Compound  Case  Functional  Remark  Mean travel of the anions relative to the cations [Å]  Effective charge of an anion over its travel [e]
polar orthorhombic (Pca21) ZrO2 with Y on 12.5% of the cation sites and Nb on 12.5% of the cation sites  unstressed, a single quasi-random Zr24Y4Nb4O64 supercell, uniform P reversal in which polar and spacer layers trade places  r2SCAN+rVV10  -  0.562  -1.97
polar orthorhombic (Pca21) HfO2 with Sr on 3.12% of the cation sites and compensating vacancies on 1.56% of the O sites  (001) film at -1% biaxial strain, one quasi-random Hf31SrO63 cell, uniform polarization reversal with oxygen crossing the cation planes, through Pbcm  r2SCAN+rVV10  -  0.676  -2.01
Ba-doped polar orthorhombic ZrO2 (Pca2₁) with Ba on 3.12% of cation sites and charge-compensating vacancies on 1.56% of O sites  uniform switching with polar-spacer interchange, (001) film, ε_biax = +1%, one quasirandom Zr31BaO63 cell  r2SCAN+rVV10  -  0.513  -1.93
Sc-doped polar orthorhombic HfO2 (Pca2₁) with Sc on 6.25% of cation sites and charge-compensating vacancies on 1.56% of O sites  (001) film, -3% biaxial strain, Hf30Sc2O63 SQS cell, homogeneous polarization switching via Pbcm with O crossing the cation planes  r2SCAN+rVV10  -  0.686  -1.95
Y/F co-substituted polar orthorhombic HfO2, Y at 12.5% of the cation sublattice and F at 6.25% of the anion sublattice  unstressed, a single quasi-random Hf28Y4O60F4 supercell, uniform P reversal in which polar and spacer layers trade places  r2SCAN+rVV10  -  0.551  -1.88
Ga-doped polar orthorhombic Hf0.5Zr0.5O2 (Pca2₁) with Ga on 6.25% of cation sites and charge-compensating vacancies on 1.56% of O sites  fully relaxed, one Hf15Zr15Ga2O63 SQS, uniform switching through the tetragonal P4_2/nmc structure  r2SCAN+rVV10  the tetragonal structure is distorted  0.482  -1.96
polar orthorhombic (Pca21) Hf0.5Zr0.5O2 with La on 6.25% of the cation sites and F on 3.12% of the anion sites  stress-free, one quasi-random Hf15Zr15La2O62F2 cell, uniform polarization reversal with the polar and spacer layers swapping roles  r2SCAN+rVV10  -  0.548  -1.91
Y-doped polar orthorhombic Hf0.5Zr0.5O2 (Pca2₁) with Y on 6.25% of cation sites and charge-compensating vacancies on 1.56% of O sites  (111) thin film, in-plane biaxial strain +3%, one Hf15Zr15Y2O63 quasirandom supercell, homogeneous ferroelectric switching with the path passing through the tetragonal polymorph  r2SCAN+rVV10  the tetragonal structure is distorted  0.432  -1.94
Mg-doped polar orthorhombic Hf0.5Zr0.5O2 (Pca2₁) with Mg on 3.12% of cation sites and charge-compensating vacancies on 1.56% of O sites  uniform switching with polar-spacer interchange, (111) film, ε_biax = 0%, one quasirandom Zr16Hf15MgO63 cell  r2SCAN+rVV10  -  0.547  -1.96
Sr-doped polar orthorhombic ZrO2 (Pca2₁) with Sr on 3.12% of cation sites and charge-compensating vacancies on 1.56% of O sites  (111) thin film, in-plane biaxial strain -1%, one Zr31SrO63 quasirandom supercell, homogeneous ferroelectric switching with the path passing through the tetragonal polymorph  r2SCAN+rVV10  -  0.545  -1.98
polar orthorhombic (Pca21) Hf0.5Zr0.5O2 with Sc on 6.25% of the cation sites and compensating vacancies on 1.56% of the O sites  (001) film at 0% biaxial strain, one quasi-random Hf15Zr15Sc2O63 cell, uniform polarization reversal with the polar and spacer layers swapping roles  r2SCAN+rVV10  -  0.540  -1.96
polar orthorhombic (Pca21) Hf0.5Zr0.5O2 with Ge on 6.25% of the cation sites and uncompensated vacancies on 1.56% of the O sites  stress-free, one quasi-random Hf15Zr15Ge2O63 cell, uniform polarization reversal with oxygen crossing the cation planes, through Pbcm  r2SCAN+rVV10  -  0.750  -2.06
wurtzite Al0.67Sc0.33N with 16.7% La on the cation sublattice  +3% biaxially strained (0001) film, disorder represented by a single Al24Sc16La8N48 SQS, concerted polarization flip through the flat-layered hexagonal structure  r2SCAN+rVV10  -  0.828  -3.11
Er-doped polar orthorhombic ZrO2 (Pca2₁) with Er on 6.25% of cation sites and charge-compensating vacancies on 1.56% of O sites  unstressed, a single quasi-random Zr30Er2O63 supercell, uniform P reversal in which polar and spacer layers trade places  r2SCAN+rVV10  -  0.527  -1.97
Sc-doped polar orthorhombic ZrO2 (Pca2₁) with Sc on 6.25% of cation sites and charge-compensating vacancies on 1.56% of O sites  (111) film, 0% biaxial strain, Zr30Sc2O63 SQS cell, homogeneous polarization switching via Pbcm with O crossing the cation planes  r2SCAN+rVV10  -  0.710  -2.01
polar orthorhombic (Pca21) Hf0.5Zr0.5O2 with Gd on 3.12% of the cation sites and Ta on 3.12% of the cation sites  unstressed, a single quasi-random Hf15Zr15GdTaO64 supercell, uniform P reversal in which polar and spacer layers trade places  r2SCAN+rVV10  -  0.574  -1.96
polar orthorhombic (Pca21) HfO2 with Lu on 6.25% of the cation sites and compensating vacancies on 1.56% of the O sites  stress-free, one quasi-random Hf30Lu2O63 cell, uniform polarization reversal with the polar and spacer layers swapping roles  r2SCAN+rVV10  -  0.545  -1.94
polar orthorhombic (Pca21) ZrO2 with La on 3.12% of the cation sites and Nb on 3.12% of the cation sites  fully relaxed, one Zr30LaNbO64 SQS, uniform switching through the tetragonal P4_2/nmc structure  r2SCAN+rVV10  -  0.569  -1.97
wurtzite GaN with 16.7% La on the cation sublattice  +3% biaxially strained (0001) film, disorder represented by a single Ga40La8N48 SQS, concerted polarization flip through the flat-layered hexagonal structure  r2SCAN+rVV10  -  1.160  -3.08
orthorhombic Pca2_1 ZrO2 with Y and Sc on 3.12% and 3.12% of the cation sites and compensating V_O on 1.56% of the O sites  unstressed, a single quasi-random Zr30YScO63 supercell, uniform P reversal in which polar and spacer layers trade places  r2SCAN+rVV10  -  0.535  -1.97
polar orthorhombic (Pca21) HfO2 with La on 6.25% of the cation sites and Nb on 6.25% of the cation sites  unstressed, a single quasi-random Hf28La2Nb2O64 supercell, uniform P reversal in which polar and spacer layers trade places  r2SCAN+rVV10  -  0.566  -1.96
Ga-doped polar orthorhombic Hf0.5Zr0.5O2 (Pca2₁) with Ga on 6.25% of cation sites and charge-compensating vacancies on 1.56% of O sites  uniform switching with polar-spacer interchange, (001) film, ε_biax = -2%, one quasirandom Hf15Zr15Ga2O63 cell  r2SCAN+rVV10  -  0.520  -2.03
Mn-doped polar orthorhombic HfO2 (Pca2₁) with Mn on 3.12% of cation sites and charge-compensating vacancies on 1.56% of O sites  cell relaxed to zero stress, single Hf31MnO63 SQS, all units switched together through Pbcm, oxygen penetrating the cation planes  r2SCAN+rVV10  -  0.689  -2.03
wurtzite Al0.67Sc0.33N with 8.33% La on the cation sublattice  0% biaxially strained (0001) film, disorder represented by a single Al28Sc16La4N48 SQS, concerted polarization flip through the flat-layered hexagonal structure  r2SCAN+rVV10  -  1.065  -2.99
Mn-doped polar orthorhombic Hf0.5Zr0.5O2 (Pca2₁) with Mn on 3.12% of cation sites and charge-compensating vacancies on 1.56% of O sites  unstressed, a single quasi-random Zr16Hf15MnO63 supercell, uniform P reversal in which polar and spacer layers trade places  r2SCAN+rVV10  -  0.552  -1.96
polar orthorhombic (Pca21) Hf0.5Zr0.5O2 with La on 6.25% of the cation sites and compensating vacancies on 1.56% of the O sites  (001) film at -3% biaxial strain, one quasi-random Hf15Zr15La2O63 cell, uniform polarization reversal with oxygen crossing the cation planes, through Pbcm  r2SCAN+rVV10  -  0.667  -1.95
Hf0.5Zr0.5O2:Ge (Pca2₁, Ge on 9.38% of cation sites)  unstressed, a single quasi-random Zr15Hf14Ge3O64 supercell, uniform P reversal in which polar and spacer layers trade places  r2SCAN+rVV10  -  0.420  -1.93
wurtzite ZnO with Li on 16.7% of the cation sites and B on 16.7% of the cation sites  stress-free, one quasi-random Zn32Li8B8O48 cell, uniform polarization reversal through the layered hexagonal structure  r2SCAN+rVV10  -  1.190  -2.00
Al-doped polar orthorhombic HfO2 (Pca2₁) with Al on 6.25% of cation sites and charge-compensating vacancies on 1.56% of O sites  (111) thin film, in-plane biaxial strain +1%, one Hf30Al2O63 quasirandom supercell, homogeneous ferroelectric switching with the path passing through the tetragonal polymorph  r2SCAN+rVV10  the tetragonal structure is distorted  0.459  -1.93
Mg-doped polar orthorhombic HfO2 (Pca2₁) with Mg on 6.25% of cation sites and charge-compensating vacancies on 3.12% of O sites  unstressed, a single quasi-random Hf30Mg2O62 supercell, uniform P reversal in which polar and spacer layers trade places  r2SCAN+rVV10  -  0.507  -1.96
HfO2, polar orthorhombic Pca21 structure, O sublattice 1.56% vacant with no charge compensation  (111) film at 0% biaxial strain, Hf32O63 cell, uniform polarization reversal with the polar and spacer layers swapping roles  r2SCAN+rVV10  -  0.577  -1.98
ZrO2:Ce (Pca2₁, Ce on 6.25% of cation sites)  (001) thin film, in-plane biaxial strain -3%, one Zr30Ce2O64 quasirandom supercell, homogeneous ferroelectric switching with the path passing through the tetragonal polymorph  r2SCAN+rVV10  -  0.604  -2.07